Simulation summary

With r²SCAN+rVV10, we obtain for gallium-doped Hf0.5Zr0.5O2, antipolar orthorhombic phase (Pbca), 6.25% of cation sites doped, 1.56% of oxygen sites vacant as compensation (clamped to the polar phase's (111) plane at -2% biaxial strain, in its own lowest orientation, one quasi-random Hf15Zr15Ga2O63 cell) an effective coordination number of Ga of 5.6, a mean bond length of Ga of 2.012 Å, an effective coordination number of Hf of 6.8, a mean bond length of Hf of 2.119 Å, an effective coordination number of Zr of 6.7 and a mean bond length of Zr of 2.128 Å.
Calculations on the reaction O-H* + Ru(EtCp)2 → O-Ru(EtCp)* + EtCpH (Ru(EtCp)2 = bis(ethylcyclopentadienyl)ruthenium) at a full inhibitor layer of butyl(dimethylamino)dimethylsilane (bound by SiMe2(nBu)(NMe2) + H* → SiC6H15* + C2H7N; 2.1 per nm²), less one molecule per cell, on non-crystalline SiO2 with 4.1 surface OH groups per square nanometer (1.45 nm² cell) with ωB97M-V//r²SCAN+rVV10 (remark: not checked against measurements; one patch of a glass that a learned potential made; the slab has a lower form) yield a reaction energy (from the separated reactants to the adsorbed products) of 0.55 eV.
With HSEsol, we obtain for Na on Mg's site in MgO in Fm-3m (in its lowest form at each charge) (remark: not checked against measurements) a transition level above valence band (0/-1) of 0.24 eV, a pressure coefficient of the transition level's height above the valence band (0/-1) of 1 meV/GPa and a pressure coefficient of the transition level's depth below the conduction band (0/-1) of 62 meV/GPa.
Calculations on the gas-phase dissociative electron attachment e⁻ + CuCp(PH3) → Cu(PH3)⁻ (as loosely held pieces) + Cp with r²SCAN-D4//ωB97X-D3(BJ) (remark: not checked against measurements) yield a thermochemical threshold energy at 0 K of 2.93 eV.
Calculations on an O vacancy near the interface of amorphous HfO2 on amorphous InGaZnO4 (1.0 Å into the amorphous InGaZnO4 from interface 1, total charge +1, reaction: H in the O vacancy → the vacancy + H on a nearby anion) with HSE06 + transition-state theory with a kT/h prefactor (remark: one path at one site in one model; may include a change elsewhere in the stack; not checked against measurements) yield a log10 of the zero-point-corrected forward rate per second (at 125 °C) of 5.8 and a log10 of the zero-point-corrected forward rate per second (at 400 °C) of 8.9.
Calculations on wurtzite Al0.75Sc0.25N with C on 4.17% of the anion sites and O on 4.17% of the anion sites (stress-free, one quasi-random Al36Sc12C2N44O2 cell) with LDA (remark: not checked against measurements) yield a lattice constant a of 3.220 Å and a lattice constant c of 4.887 Å.
Calculations on the Si-terminated MoSi2(10-11) slab (hexagonal bulk structure) with (CH3)3CN adsorbed with RPBE//rev-vdW-DF2 (remark: the same calculation in rev-vdW-DF2 missed its lab check) yield a formation energy (against CH4(g), NH3(g) and H2(g)) of 3.57 eV.
With r²SCAN-D4//PBE0-D3(BJ), we obtain for the gas-phase reaction Ga(acac)3 → Ga(acac)2 + acac (acac: acetylacetonato) (remark: not checked against measurements; the program warned about an electronic state) a bond dissociation enthalpy at 298 K of 370.9 kJ/mol.
With HISS, we obtain for Ru on Zr's site in monoclinic ZrO2 in P21/c (net spin 2 μB at charge 0 and 1 μB at charge -1) (remark: the host also self-traps holes; from an extrapolated curve; such barriers missed their lab check, and real ones can be far lower) a classical capture barrier from the configuration-coordinate curves (hole capture at charge -1) of 1.42 eV.
With DD-PBE0 on r²SCAN geometries, we obtain for an added In atom in a-Si:H (H content 10 at.%) (charge +2, Fermi level at mid-gap, mean over cells' lowest sites) (remark: not checked against measurements; a learned potential made the glass; charge or spin leaves the guest in some cells; the glass settled further in some cells) a solution energy (against a free In atom) of -1.14 eV.
With PBEsol, we obtain for ZnO (wurtzite), Mg content 41.7% of cation sites (stress-free, one quasi-random Zn28Mg20O48 cell) (remark: the same calculation in r2SCAN+rVV10 missed its lab check) an optical permittivity perpendicular to c of 3.92 and an optical permittivity along c of 4.00.
Calculations on an O atom (neighbours Ga at 1.82 Å (which has 4 O), Zn at 1.93 Å (4 O), Zn at 1.93 Å (4 O); 3.33 Å from the defect) at an O vacancy holding one H (charge +1; as H on metal; the missing O was bonded to 1 Ga and 3 Zn; nearest metals Ga at 1.8 Å, Zn at 1.9 Å, Zn at 2.4 Å, Zn at 3.0 Å and Zn at 3.2 Å) in non-crystalline Ga-Zn oxide of metal composition Ga:Zn = 1:2 with LAK ΔSCF on r²SCAN geometries (remark: not checked against measurements; a learned potential made the glass; without the cell's charged background, about 0.2 eV higher per unit of positive charge) yield a core-level O 1s binding-energy shift (relative to its element's mean in the defect-free film) of -0.14 eV.
Calculations on H2O adsorbed on a full inhibitor layer of bis(dimethylamino)dimethylsilane (bound by SiMe2(NMe2)2 → SiC6H17N2* + ½ H2; 0.7 per nm²) on clean cobalt (0001) surface (1.47 nm² cell, gas at 10 Pa) with transition-state theory on r²SCAN+rVV10 (remark: this method missed its lab check on layers' densities and losses) yield a log10 of the equilibrium fractional coverage by the intact molecule, ignoring reactions (250 °C) of -6.5.
With r²SCAN+rVV10//rev-vdW-DF2, we obtain for N(CH3)2(ads) on NbSi2(10-12) with Si termination (remark: the same calculation in rev-vdW-DF2 missed its lab check) a formation energy (against CH4(g), NH3(g) and H2(g)) of 0.69 eV.
With r²SCAN, we obtain for the Zn–vacancy complex (Zn_{Al}–V_{O}) in α-Al2O3 in R-3c, #167 (charge -1, atom: O with 3 Al at 1.81 to 1.91 Å and 1 Zn at 2.06 Å, 2.1 Å from the defect) a Bader charge of O (ground state) of -1.61 e and a change in the Bader charge of O (from the perfect crystal) of 0.07 e.
Calculations on a Zn atom (bonded to 5 O; 3.81 Å from the defect) at an O vacancy (charge 0; the missing O was bonded to 2 In, 1 Ga and 1 Zn; nearest metals Ga at 1.4 Å, In at 2.0 Å, Zn at 2.5 Å, In at 2.7 Å and Zn at 3.2 Å) in a-InGaZnO4 with r²SCAN (remark: not checked against measurements; a learned potential made the glass; with the core hole its sign may differ) yield an initial-state Zn 1s binding-energy shift (relative to its element's mean in the defect-free film) of -0.13 eV and an initial-state Zn 1s binding-energy shift (relative to the same atom without the defect) of 0.01 eV.
Calculations on a neutral Si atom interacting with a neutral Br atom in vacuum (lowest electronic state found, relative to the separate atoms) with scalar-relativistic r²SCAN (remark: not checked against measurements) yield an interaction energy (1.1 Å apart) of 61.87 eV, an interaction energy (1.2 Å apart) of 40.61 eV, an interaction energy (1.3 Å apart) of 25.61 eV, an interaction energy (1.4 Å apart) of 15.22 eV, an interaction energy (1.5 Å apart) of 8.172 eV and an interaction energy (1.6 Å apart) of 3.471 eV.
Calculations on an N atom (in C8H21HfN2O; bonded to 2 C and Hf) of the adsorbed product of the step O-Hf(NEt2)3* + H2O → O-Hf(NEt2)2(OH)* + HNEt2 (earlier: Hf(NEt2)4 binds at O-H and loses NEt2 as HNEt2) on OH-terminated m-HfO2(-111) (terminal OH: 2.3 nm⁻², bridging OH: 2.3 nm⁻²) (coverage 0.76 per nm²) with r²SCAN on r²SCAN+rVV10 geometries (remark: the product may have lower forms) yield a Bader charge of N (ground state) of -1.31 e, a Bader charge of N (with the core hole, counting its charge) of -1.21 e and an adsorbate's gain of Bader electrons with the core hole (which overstates the charge transfer) of 0.20.
With PBE0-D3(BJ)//ωB97X-D3(BJ), we obtain for the gas-phase dissociative electron attachment e⁻ + GeMe3(OH) → GeMe2(OH) + CH3⁻ (remark: not checked against measurements) a thermochemical threshold energy at 0 K of 3.38 eV.
With RPBE ΔSCF on r²SCAN+rVV10 geometries, we obtain for a Hf atom (bonded to 4 I, and to O of the surface) of intact adsorbed HfI4 on O-terminated TiN(111) (1 ML of O on the sites of the next N layer, with H on one third of the O atoms) (coverage 1.08 per nm²) (remark: not checked against measurements; an idealized termination; less sure for a transition metal in a compound) a core-level Hf 4f7/2 binding-energy shift (relative to Hf bonded to 4 I in gaseous HfI4, after adding the adsorbate-free surface's work function) of -3.15 eV.
With PBEsol, we obtain for the band of the C-C stretch of CH bonded to two C and Ru (mixed with the skeletal bend at Ru bonded to five C and three Si; the lower in wavenumber of 2 such; one mode per cell) at the reacting site after the step Si-H* + RuCp2 → Si-Ru(C5H5)* + CpH on Si(100)-(2×1):H with one H bonded to each Si of every dimer (1.2 nm² cell) (remark: not checked against measurements; the product may have lower forms; rough, from few k-points) an infrared intensity (per cell, summed over both in-plane directions) of 2.1 km/mol.
With PBE0-D3(BJ)/SMD//B3LYP-D4, we obtain for the acetic acid attack in water that cleaves the Si–O bond of a Si(OH)3-OSiH3 cluster used to model SiO2 (3 further explicit waters, etchant at 1 mol/L, associative path) (remark: this method missed its lab check; in ωB97M-V/SMD it lies below a neighboring minimum, so is no barrier from that side) a Gibbs energy of the second transition state relative to the separated reactants (Si-O breaks and H transfer, 25 °C) of 79.9 kJ/mol.
With PBEsol ΔSCF on r²SCAN+rVV10 geometries, we obtain for an O atom (bonded to S, and to Al and Ni of the surface) of intact adsorbed SO2 on clean (110) surface of NiAl (coverage 1.08 per nm²) (remark: not checked against measurements) a core-level O 1s binding-energy shift (relative to O bonded to S in gaseous SO2, after adding the adsorbate-free surface's work function) of -4.04 eV.
Calculations on the gas-phase reaction TaI5 + NH3 → TaI4(NH2) + HI with transition-state theory on PBE0-D3(BJ)//ωB97M-V (remark: not checked against measurements; the barrier from the reactants' complex may be much higher) yield a log10 of the rate per molecule in s⁻¹ under 100 Pa of the co-reactant (200 °C) of -0.6, a log10 of the rate per molecule in s⁻¹ under 100 Pa of the co-reactant (300 °C) of -0.1 and a log10 of the rate per molecule in s⁻¹ under 100 Pa of the co-reactant (400 °C) of 0.3.
Calculations on atomic aluminum adsorbed on ruthenium (10-15) with RPBE//rev-vdW-DF2 (remark: the same calculation in rev-vdW-DF2 missed its lab check) yield a formation energy (against Al(s)) of -1.61 eV.
Calculations on the elementary step AlH3Cl* + * → AlH3* + Cl* on Mo(110) with rev-vdW-DF2 (remark: this method missed its lab check; a bond is so stretched that an adsorbate may be little more than its pieces) yield an activation barrier from the adsorbed reactant of 0.26 eV.
Calculations on Ga2O3 in C2/m (β-gallia-type structure, axes b < c < a, β = 104°, in biaxial tension in (100), equal strains in the plane, free along its normal) with PBEsol yield a mean in-plane true stress (at 0.8% biaxial strain) of 1.82 GPa, a mean in-plane true stress (at 2% biaxial strain) of 4.45 GPa, a mean in-plane true stress (at 4% biaxial strain) of 8.54 GPa and a mean in-plane true stress (at 6% biaxial strain) of 12.1 GPa.
With B2GP-PLYP-D3(BJ)//ωB97X-D3(BJ), we obtain for the gas-phase dissociative ionization e⁻ + phenol → C6H5O (SMILES Oc1[c]cccc1) + H⁺ + 2 e⁻ (remark: this method's mean absolute error is over its lab check's limit) a thermochemical threshold energy at 0 K of 18.35 eV.
With ωB97M-V//ωB97X-D3(BJ), we obtain for bond scission in a free InCl3(OH2) molecule to form InCl3 and H2O (remark: not checked against measurements) a bond dissociation energy at 0 K of 0.81 eV.
Calculations on the elementary step CNH* → CN* + H* at the Al/Ir-terminated (110) surface of IrAl with harmonic transition-state theory on r²SCAN+rVV10//rev-vdW-DF2 (remark: the same calculation in rev-vdW-DF2 missed its lab check on barriers) yield a log10 of the forward rate constant in s⁻¹ (200 °C) of 3.0, a log10 of the forward rate constant in s⁻¹ (300 °C) of 4.6, a log10 of the forward rate constant in s⁻¹ (400 °C) of 5.7 and a log10 of the backward rate constant in s⁻¹ (300 °C, per site at unit coverages) of 4.2.
Calculations on benzene adsorbed on bare RuO2(110) (coverage 0.85 per nm², intact) with rev-vdW-DF2 (remark: the same calculation in r2SCAN+rVV10 missed its lab check) yield an adsorption energy (negative if bound) of -1.25 eV.
With LDA on r²SCAN geometries, we obtain for shear displacement by [10-1] across the (010) plane in Si2Zr in Cmcm, #63 (between atomic planes 1.54 Å apart, axes c < a < b) (remark: not checked against measurements) a unstable stacking fault energy (relaxed only along the normal) of 1756 mJ/m².